DFT results

CoNi3GeSi3 in R3, +3% biaxial strain in the (0001) plane, other dimensions held; SevenNet-l3i5 (machine-learned potential); strain energy: 20.68 meV per atom; avg. in-plane stress (+ = tension): 8.627 GPa
Ba3Fe2GeO9 in P-3m1; r²SCAN; net magnetization: 0.5 μ_B/atom
Hg3GeO4 in P1, triclinic; r²SCAN; lowest photon energy hν with α ≥ 10 μm⁻¹: 2.785 eV; optical reflectivity at a wavelength of 589 nm: 18.59 %; 589 nm refractive index: 2.516; extinction coefficient at 589 nm: 0.000; 193 nm refractive index: 1.740; extinction coefficient at 193 nm: 1.034
AgIn8Bi2 in C2/m; GGA-PBEsol; unit-cell edge length a: 16.66 Å; b lattice parameter: 5.080 Å; lattice parameter c: 6.934 Å; ρ: 8.433 g/cm3; average nearest-neighbor distance ⟨dNN⟩: 3.072 Å; lattice angle β of the conventional cell: 104.2 degrees
Y8AsP3Sb4 in I4/mmm, tetragonal; GGA-PBEsol; mean density of states in a window of roughly ±0.4 eV centred on EF: 0.137 states/eV per atom
Ba2Pt2Pd2Sb3 in I-4m2, tetragonal; GGA-PBEsol; elastic constant C33: 140.7 GPa; elastic constant C44: 31.71 GPa; Poisson's ratio (Hill): 0.341; longitudinal acoustic velocity (polycrystalline average): 3.702 km s⁻¹; isotropic aggregate VS: 1.820 km s⁻¹; Debye characteristic temperature from elastic data: 208.7 K
ScAuSn in P-62m; GGA-PBEsol; formation enthalpy: -0.7 eV per atom
Ta2Si in I4/mcm, +0.8% uniaxial strain along [110]; MACE-MPA-0 (machine-learned potential); strain energy: 1.025 meV per atom; uniaxial stress σ (positive in tension): 2.528 GPa